a Σ17(410) grain boundary in Cu with S in hole 3 | PET-MAD (a learned potential) | average segregation energy per defect: -0.979 eV | grain boundary excess energy: 0.361 J m-2 | volume expansion per unit boundary area: 0.853 Å